- TaAg2Cu3 (P4mm, No. 99): EAM (force field) (remark: doubtful: it relaxed to a cell whose proportions differ from the given one's by over 8%) cell volume per atom 14.8 Å^3/atom
- Cu4ZrS4 (I-42m): r2SCAN lattice parameter along the a axis 5.545 Å, c lattice constant 10.74 Å, density 4.762 g/cm^3, mean nearest-neighbour (NN) spacing 2.323 Å, minimum distance from Zr to its nearest neighbors 2.404 Å, longest Zr bond length in the first coordination shell 2.404 Å
- N2SeS2O2 (C2/c, No. 15), at p = 0.5 GPa: rVV10 cell volume per atom 17.1 Å^3/atom
- CaAlGa3O7 (P1, No. 1): r2SCAN+D3(BJ)-ATM electron effective mass 0.39 mₑ